Calculated properties

According to PBE+D3(BJ), Au1 Bi1 Cl4 (space group C2/m) has an average distance from the Au site to its 6 nearest neighbors of 2.843 angstrom.
According to PBEsol, Au2Ga2SeTe3 (space group Pmm2) (at 4.5 GPa) (remark: doubtful) has an average distance from the Au site to its 6 nearest neighbors of 2.798 angstrom.